RbCr₂PS in I4mm / r2SCAN / cell volume per atom: 22.4 Å³ per atom